| compound | symmetry | case | functional | remark | CBM effective mass [mₑ] |
|---|---|---|---|---|---|
| Sn₃Zn₂Pb₃S₈ | Cm, no. 8 | keeping the Pb₃Cd₂Sn₃S₈ lattice | PBEsol | - | 0.27 |
| GaInNa₂Se₄ | Amm2, no. 38 | - | sX-LDA | - | 0.18 |
| MgNa₂Br₂Cl₂ | I4/mmm, no. 139 | - | r2SCAN | - | 0.36 |
| Mg4CdHgSe6 | P1 | - | r2SCAN | - | 0.19 |
| Rb2MnBr4 | Fmmm | -2% uniaxial strain along [001] | PBEsol | doubtful | 4.72 |
| GaPbIO6 | P312 | - | TASK | - | 0.62 |
| Ga₄HgAs₄Se | R3m, no. 160 | - | mBEEF | - | 0.03 |
| InTlNa₂Cl₄ | Imma, no. 74 | keeping the Na₂TlInBr₄ lattice | HSE06 | - | 0.63 |
| ZnWO4 | I41/a | - | PBEsol | - | 0.98 |
| Ta₂Ba₄O₉ | P6₃/m, no. 176 | under 4 GPa | LDA | - | 0.90 |
| YZn2SbO6 | R3 | - | TASK | - | 0.38 |
| Sn₂MgO₃ | C2/m, no. 12 | (001) biaxial strain, ε_∥ = -3%, ε_⊥ = 0 | r2SCAN+D3(BJ) | - | 0.56 |